First-principles data

Q: What does HSE06 on r2SCAN+rVV10 geometries give for antipolar orthorhombic Pbca ZrO2 with a magnesium cation fraction of 3.12% and a compensating oxygen-vacancy concentration of 1.56% of O sites (film constrained in plane to the (111) net of the polar phase, biaxially strained by -3%, own lowest-energy orientation, alloy modeled by one Zr31MgO63 SQS) (remark: not checked against measurements)?
A: The calculated band gap (counting any defect levels) is 5.29 eV.

Q: What does DFT (PBEsol) give for polar orthorhombic (Pca21) Hf0.5Zr0.5O2 with Y on 6.25% of the cation sites and compensating vacancies on 1.56% of the O sites ((001) film, in-plane biaxial strain -3%, a single quasi-random Hf15Zr15Y2O63 configuration) (remark: not checked against measurements)?
A: The calculated band gap (counting any defect levels) is 3.38 eV.

Q: What does DFT (PBEsol) give for cubic zinc-blende GaN with 8.33% of the cations substituted by Sr and 8.33% by Zr (no applied stress, one SQS realization with cell contents Ga40Sr4Zr4N48) (remark: the same calculation in HSE06 missed its lab check)?
A: The calculated band gap (counting any defect levels) is 1.23 eV.

Q: What does DFT (PBEsol) give for wurtzite GaN doped with 25% Sc on the cation sites ((0001) film, in-plane biaxial strain -1%, a single quasi-random Ga36Sc12N48 configuration) (remark: the same calculation in HSE06 missed its lab check)?
A: The calculated band gap (counting any defect levels) is 2.52 eV.